Crystal & Space group & Method & Birefringence at 315 nm (if below the direct band gap) & Refractive index at 315 nm (for photon energies below the direct gap) \\
\hline
RbLaO$_2$ & R-3m, rhombohedral & r2SCAN with independent particles and G0W0's gap, at 315 nm & 0.101 & 1.93 \\